Crystal	Symmetry	Case	Method	Result
Cu15 Pt1	P-6m2, #187	-	GGA-PBEsol	density of states N(E) averaged over approximately E_F ± 0.4 eV 0.358 states/eV per atom
Li3Hg2In3Se8	P-4	-	GGA-PBEsol	enthalpy of formation -0.68 eV atom⁻¹
Ni5Ag3	Cmmm	on the lattice of Ni5Cu3	HSE12s	total magnetic moment per atom 0.63 μ_B/atom
ScInGa2O6	Imm2	-	r2SCANh	calculated band gap E_g 3.93 eV